crystal; system; functional; remark; result
H interstitial in low-density amorphous InGaZnO₄ (5.24 g/cm³); -1 charge state, H–In bond length 1.73 Å, shortest H···O distance 2.70 Å; r²SCAN; "a learned potential made the glass; this method's wavenumbers just missed their lab check"; "highest harmonic vibrational frequency of H 1754 1/cm; q_Bader(H) -0.33 e"
the gas-phase reaction Hf(MeCp)(OH)3 → Hf(MeCp)(OH)2 + OH; -; PBE0-D3(BJ); not checked against measurements; "bond dissociation enthalpy (BDE) at 298 K 499.2 kJ/mol; reaction entropy at 298 K and 1 bar 157 J/(mol K)"
clean TiN(100); "reaction MoO2Cl2 → MoO2Cl* + Cl* at a full inhibitor layer of bis(dimethylamino)dimethylsilane (bound by SiMe2(NMe2)2 → SiC4H12N* + C2H6N*; 1.1 per nm²), less one molecule per cell,, 10 Pa gas pressure, 1.78 nm² cell"; transition-state theory on rev-vdW-DF2//r²SCAN+rVV10; "not checked against measurements; its electronic state is in doubt; with estimated vibrations"; "Arrhenius E_a of the reaction from the adsorbed state at 400 °C 0.89 eV; log10 of the forward rate constant from the adsorbed state (s⁻¹) at 400 °C 6.6; log10(k_−1/s⁻¹) for the reverse step at 400 °C 10.4; log10 of the one-way (forward) rate per site in s⁻¹ at 400 °C, with no reverse reaction 4.2"
bare C54-TiSi2(001); bis(cyclopentadienyl)dimethylhafnium adsorbed, 1.57 nm² cell; r²SCAN+rVV10; "a lower, reacted state exists; the slab has a lower form"; "shortest C–Ti distance between the molecule and the surface (C in the molecule, Ti in the surface) 2.62 Å; net Bader charge of the adsorbed molecule -0.06 e"
heavily doped GaAs (F-43m) with 3.7% substitution of As by Ge ([Ge] = 8.1×10²⁰ cm⁻³); periodic dopants in charge state q = 0, undoped lattice parameters from r2SCAN, w/o SOC; TASK on r²SCAN geometries; not checked against measurements; "distance of E_F below the VB edge 0.260 eV; energy difference between the conduction band edge and the Fermi level (E_c − E_F) 1.703 eV"
gas-phase dissociative ionization e⁻ + Ru(CO)3(PMe3) → Ru(CO)2(PMe3) + CO⁺ + 2 e⁻; -; B2GP-PLYP-D3(BJ)//ωB97X-D3(BJ); not checked against measurements; reaction threshold energy from thermochemistry at 0 K 16.04 eV
gaseous WF5(NHtBu)⁻; doublet, anion of: (tert-butylamido)pentafluorotungsten; ωB97X-D3(BJ); -; "shortest center-to-ligand W-F distance 1.888 Å; center-to-ligand d_max(W–F) 1.964 Å; W-N internuclear distance 1.956 Å; smallest F–W–F valence angle 86 deg; largest F–W–F bond angle 179 deg; smallest ∠(F–W–N) 86 deg"
regular network O atom close to the interface of amorphous HfO₂ on amorphous InGa₃Zn₂O₈; 3.4 Å into the amorphous HfO2 from interface 1, total charge +1, reaction: O-H → H on another O, sought towards the channel's middle; HSE; "one path at one site in one model; an end point may not be fully relaxed; may include a change elsewhere in the stack; not checked against measurements"; forward reaction barrier 0.62 eV
gas-phase EI fragmentation pathway PH(SiH₃) + e⁻ → P(SiH₃) + H⁺ + 2e⁻; -; ωB97M-V//ωB97X-D3(BJ); not checked against measurements; reaction threshold energy from thermochemistry at 0 K 16.72 eV
surface reaction AlF(ads) → Al(ads) + F(ads) on Al/Rh-terminated RhAl(110); -; r²SCAN+rVV10//rev-vdW-DF2; the same calculation in rev-vdW-DF2 missed its lab check; "reaction barrier measured from the adsorbed reactant 1.84 eV; energy of the activated complex relative to the reactant in the gas phase -1.58 eV"
a-InGaZnO (In:Ga:Zn = 1:2:1); "O atom (bonded to 1 In and 2 Ga; 2.68 Å from the defect) at an O vacancy holding two H (charge 0; as two H on metals; the missing O was bonded to 1 In, 2 Ga and 1 Zn; nearest metals Zn at 1.9 Å, Ga at 2.0 Å, In at 2.2 Å, Ga at 3.0 Å and Ga at 3.2 Å)"; r²SCAN; "not checked against measurements; a learned potential made the glass; includes a lasting rearrangement of the glass; with the core hole its sign may differ"; "O 1s binding energy shift without final-state effects, relative to the O average in the defect-free film -0.30 eV; initial-state O 1s core-level binding energy shift relative to the same atom in the defect-free structure -0.49 eV"
gaseous Al(acac)2; name: bis(acetylacetonato)aluminium; PBE0-D3(BJ)//ωB97X-D3(BJ); not checked against measurements; "IE_v 4.98 eV; adiabatic IE 4.62 eV; vertical electron affinity (VEA) 0.71 eV"